RPBE at r2SCAN's lattice run on cubic Y2O3 (Ia-3), Ge on Y's site next to N on O's site, charge +4, C1 symmetry finished: average distance between the defect N atom and 2 neighboring O atoms = 1.475 Å
r²SCAN run on amorphous InGaZnO4 quenched at 270 K/ps, Zn atom (bonded to 4 O; to 5 O without the defect; 3.23 Å from the defect) at an O vacancy holding one H (charge +1; as H on metal; the missing O was bonded to 1 In, 1 Ga and 2 Zn; nearest metals Ga at 1.9 Å, Zn at 2.0 Å, In at 2.1 Å, Zn at 2.6 Å and Ga at 3.5 Å) (remark: not checked against measurements; a learned potential made the glass; without the cell's charged background, about 0.2 eV higher per unit of positive charge; with the core hole its sign may differ) finished: Zn 1s BE shift (initial state only) vs. mean Zn BE of the defect-free film = -0.29 eV, initial-state Zn 1s core-level binding energy shift relative to the same atom in the defect-free structure = 0.04 eV
harmonic transition-state theory on optB88-vdW//rev-vdW-DF2 run on reaction TiCl4* + SiCl3* → TiCl3* + SiCl4* on Si-terminated C49-TiSi2(021) (axes a < c < b) (remark: the same calculation in rev-vdW-DF2 missed its lab check on barriers; the surface itself rearranges; the path may rise further; only an estimate, as no saddle converged; further bonds break past the saddle) finished: log10 of the reverse rate coefficient in s⁻¹ per surface site at 300 °C, for unit coverages of the reacting species = 12.5
optB88-vdW on rev-vdW-DF2 geometries run on bare Mo(110), ordered monolayer of the thiol C6H6S (R-SH → RS* + ½ H2, R = phenyl), 3.58 molecules per nm², 1 per cell (remark: not checked against measurements) finished: energy change per molecule on reaction of the gas with the uncoated surface (negative if energy is released) = -2.89 eV
transition-state theory on HSE06-D3(BJ)//r2SCAN+rVV10 run on a-Si3N4 surface bearing 4.3 NH2 groups and 4.3 NH groups per nm², WF6 adsorbed on a full inhibitor layer of acetylacetone (enol) (bound by Hacac + NH2* → C5H7O2* + NH3; 3.4 per nm²), less one molecule per cell,, 1.16 nm² cell (remark: not checked against measurements; one patch of a glass that a learned potential made; the slab has a lower form; with estimated vibrations) finished: 250 °C rate constant for desorption as the intact molecule, as log10(k/s⁻¹) = 12.8
CCSD(T) with measured sublimation enthalpies run on solid ruthenium formation via RuO4(g) + 8/3 NH3(g) → Ru(s) + 4/3 N2(g) + 4 H2O(g) finished: enthalpy change of the reaction at 298 K = -6.69 eV
r²SCAN run on Ga2O3 (amorphous), Ga atom (bonded to 5 O; to 4 O without the defect; 2.42 Å from the defect) at interstitial H (charge -1; as a hydroxyl; nearest metals Ga at 2.4 Å, Ga at 2.4 Å, Ga at 2.5 Å, Ga at 2.8 Å and Ga at 3.2 Å) (remark: such values missed their lab check; a learned potential made the glass; metals trap two of the electrons, and in HSE06 such forms are almost never as stable as charge +1; includes a lasting rearrangement of the glass) finished: ⁷¹Ga C_Q = 22.6 MHz, asymmetry parameter η of the electric field gradient tensor = 0.21
binary-encounter-Bethe (BEB) theory on Hartree-Fock orbitals with an ωB97M-V threshold run on gaseous styrene (remark: not checked against measurements) finished: k_ion (Maxwellian electrons, kBT = 2 eV) = 6.7e-16 m³/s, k_ion (Maxwellian electrons, kBT = 3 eV) = 4.4e-15 m³/s, k_ion (Maxwellian electrons, kBT = 5 eV) = 2.5e-14 m³/s, k_ion (Maxwellian electrons, kBT = 10 eV) = 1.2e-13 m³/s
r²SCAN run on N on O's site with added H near the interface of amorphous SiO2 on amorphous InGaZnO4 (model 2), 1.8 Å into the amorphous SiO2 from interface 1 (remark: one site in one model; not checked against measurements) finished: binding energy (positive if bound) relative to interstitial H 5.0 Å into the amorphous SiO2, Fermi level at the VBM of amorphous InGaZnO4 = 0.74 eV, EB, positive when bound, relative to interstitial H 5.0 Å deep in amorphous SiO2, EF at the centre of the amorphous InGaZnO4 gap = 2.08 eV, binding energy of H relative to interstitial H at 5.0 Å into the amorphous SiO2, positive for bound, EF at the a-InGaZnO4 CBM = 2.84 eV
r2SCAN+rVV10 run on amorphous phase of SiO2, one CO molecule, at one cell's bottleneck, in a ring of 9 Si and 9 O atoms, centred 2.56 Å from the nearest atom of the undisturbed glass, closest contact C to O 2.74 Å (remark: not checked against measurements; a learned potential made the glass) finished: activation energy of permeability (peak of the lowest-barrier path across the glass, gas-phase reference) = -0.02 eV, diffusion barrier (highest point on the lowest-barrier path through the glass, relative to the lowest-energy site) = 0.27 eV, change in the permeation barrier due to zero-point motion = 0.03 eV
LC-ωPBE-D3(BJ)/SMD//B3LYP-D4 with no outer waters and a literature proton hydration energy run on aqueous half-reaction [IrCl(H2O)5]³⁺ + e⁻ ⇌ [IrCl(H2O)5]²⁺ (remark: the same calculation in ωB97M-V/SMD missed its lab check; the method's mean absolute error on like measurements is 0.44 V; a structure keeps a stray imaginary mode) finished: standard reduction potential vs. SHE = 2.78 V
optB88-vdW//rev-vdW-DF2 run on dissociation of adsorbed CH2NH2 into CHNH2* and H* on Si-terminated t-WSi2(112) (tetragonal) (remark: not checked against measurements; the surface itself rearranges) finished: reaction energy E_rxn, non-interacting separate adsorbates = 0.24 eV
transition-state theory on HSE06-D3(BJ)//r2SCAN+rVV10 run on hydroxylated m-ZrO2(-111) with 4.5 bridging OH/nm², tetrakis(dimethylamido)hafnium adsorbed on a full inhibitor layer of acetylacetone (enol) (bound by Hacac + OH* → C5H7O2* + H2O; 3.0 per nm²), 1.33 nm² cell (remark: not checked against measurements; with estimated vibrations) finished: 150 °C rate constant for desorption as the intact molecule, as log10(k/s⁻¹) = 12.6
DD-PBE0 on HSE06 geometries run on diamond cubic Si, Hf at an interstitial site (Hf_i), charge +2, spin 1, about C3v symmetry, nucleus: Si with 4 Si at 2.34 to 2.45 Å and 1 Hf at 2.85 Å, 2.85 Å from the atom with the most spin, mean of 3 alike (remark: the ground state is unsure) finished: atomic spin population (Voronoi partitioning) = 0.118 electrons
RPBE//rev-vdW-DF2 run on P(CH3)3 adlayer on the Cu(111) surface, 0.9 nm² cell finished: average E_ads at 1.1 adsorbates/nm², negative for exothermic adsorption = -0.49 eV, average E_ads at 2.2 adsorbates/nm², negative for exothermic adsorption = -0.22 eV, average E_ads at 3.3 adsorbates/nm², negative for exothermic adsorption = 0.23 eV
r2SCAN+rVV10 run on bare AlN(10-10), etch step (*Cl)2(*N)AlCl → the surface without it + AlCl3(g) (AlCl3 leaving; once the site has reacted with 3 Cl2), 0.93 nm² cell finished: ZPE correction to the reaction energy with products fully separated = -0.01 eV
PBEsol ΔSCF on HSE06 geometries run on amorphous Al2O3 film on a β-Ga2O3(-201) substrate, O atom (bonded to 3 Al at 1.80 to 1.82 Å; 5.7 Å into the amorphous Al2O3 from the interface) in a stack (remark: atoms' shifts narrowly missed their lab check; one small model of the interface; the glass has partly ordered; includes this model's interface dipole) finished: O 1s core-level shift (CLS) referenced to the mean binding energy within the β-phase Ga2O3 = 0.63 eV, initial-state part of the O 1s shift (relative to the mean line inside the β-Ga2O3) = -0.39 eV, final-state (screening) part of the O 1s shift (relative to the mean line inside the β-Ga2O3) = 1.02 eV
LDA on r2SCAN+rVV10 geometries run on freestanding Hf0.5Zr0.5O2 membrane with (011) faces and 8 cation layers, derived from the monoclinic P21/c polymorph, Hf and Zr in alternate planes, with 2 H2O taken up on each face per 38 Å² cell (remark: not checked against measurements; sensitive to the arrangement of H) finished: vacuum-level difference ΔE_vac between the two sides (absolute value) = 0.13 eV
transition-state theory on optB88-vdW//r2SCAN+rVV10 run on pristine W(110), tetrakis(ethylmethylamido)hafnium adsorbed on a full inhibitor layer of acetylacetone (enol) (bound by Hacac → C5H7O2* + ½ H2; 2.7 per nm²), less one molecule per cell,, 1.48 nm² cell (remark: not checked against measurements; with estimated vibrations) finished: activation energy for molecular desorption from the Arrhenius equation at 250 °C = 1.12 eV, 150 °C rate constant for desorption as the intact molecule, as log10(k/s⁻¹) = 7.1, 250 °C rate constant for desorption as the intact molecule, as log10(k/s⁻¹) = 9.7, 350 °C rate constant for desorption as the intact molecule, as log10(k/s⁻¹) = 11.4
transition-state theory with Eckart tunneling on CCSD(T)//ωB97X-D3(BJ) run on vapor-phase H2 addition to MoO2F2 producing Mo(OH)2F2 (remark: not checked against measurements; needs a change of spin, so may be far slower; may be far slower at low pressure; a path in another spin may be far faster; its basis overbinds saddles with such heavy atoms, so the barrier is probably too low) finished: log10 of the high-pressure-limit rate constant (cm³ molecule⁻¹ s⁻¹) for the singlet pathway at 100 °C = -39.4, log10 of the high-pressure-limit rate constant (cm³ molecule⁻¹ s⁻¹) for the singlet pathway at 200 °C = -34.3, log10 of the high-pressure-limit rate constant (cm³ molecule⁻¹ s⁻¹) for the singlet pathway at 300 °C = -30.6, log10 of the high-pressure-limit rate constant (cm³ molecule⁻¹ s⁻¹) for the singlet pathway at 400 °C = -28.0
rev-vdW-DF2 run on C2H6(a) → C2H5(a) + H(a) on the Al-terminated (110) face of Al3Ti (remark: not checked against measurements) finished: reaction energy E_rxn, non-interacting separate adsorbates = 0.53 eV
r2SCAN+rVV10 run on freestanding HfO2 thin film with (111) surfaces and 5 cation layers derived from the cubic P-43m structure, at -1.5% biaxial strain, bare, held to its symmetry (remark: not checked against measurements; keeps its phase only while its symmetry is held) finished: mean M–(μ_3-O) bond distance on the face with positive bound charge = 2.19 Å, average Bader charge of O_3c on the P+ surface = -1.34 e, mean M–(μ_4-O) bond distance on the face with positive bound charge = 2.17 Å, average Bader charge of O_4c on the P+ surface = -1.34 e
r2SCAN with a full core hole run on non-crystalline In–Ga–Zn oxide with [In]:[Ga]:[Zn] = 1:2:1, O atom (neighbours In at 2.06 Å (which has 5 O), In at 2.06 Å (5 O), In at 2.11 Å (5 O)), defect-free, quenched sample 1, 1 eV broadening, energy scale calibrated to ZnO's measured peak (remark: not checked against measurements; a learned potential made the glass) finished: σ_peak (O K-edge absorption, 1st of 4 peaks) = 1.27 Mb, oxygen K-edge photoabsorption cross section at peak 2 of 4 = 0.60 Mb, O K-edge XANES peak cross-section (peak 3 of 4) = 0.61 Mb, peak absorption cross section σ_peak at the oxygen K edge (4th peak out of 4) = 0.58 Mb
LDA run on Al–Si co-doped polar o-phase HfO2 (Pca2_1) with Al on 12.5% and Si on 6.25% of cation sites, compensated by vacancies on 3.12% of O sites, stress-free, one quasi-random Hf26Al4Si2O62 cell, single domain, axis 1 the long one and 3 along the polarization as counted from fluorite (remark: not checked against measurements) finished: stiffness coefficient C11 = 301 GPa, stiffness coefficient C22 = 355 GPa, stiffness coefficient C33 = 356 GPa, stiffness coefficient C23 = 125 GPa, stiffness coefficient C13 = 126 GPa, stiffness coefficient C12 = 149 GPa